## baddeleyite-type hafnium oxide, tungsten substituting for hafnium, charge -2, spin 1, about C1 symmetry
r²SCAN on HSE06 geometries results
remark: this charge is never the stable one
spin population summed over all Hf atoms: 0.06 electrons
spin population summed over all O atoms: 0.44 electrons
spin population summed over all W atoms: 1.50 electrons